DFT results

Compound & Symmetry & Method & Strongest infrared line in HSE06 [cm⁻¹] & Strength of the strongest infrared line in HSE06 [km/mol per formula unit] & Strength per volume of all the infrared lines in HSE06 [km/mol per Å³] & Share of the strongest infrared line in the strength of all, in HSE06 [%] & Highest vibration at Γ, without the longitudinal shift, in HSE06 [cm⁻¹] \\
\hline
YBi$_3$O$_6$ & R$\bar{3}$, No. 148 & DFT-HSE06 & 282 & 2312 & 53.69 & 25 & 639 \\